DFT results

Q: What does r2SCAN with spin-orbit coupling give for orthorhombic CaMn2N2 (Immm) (spins: c)?
A: The band gap by r2SCAN with spin-orbit coupling is 0.44 eV.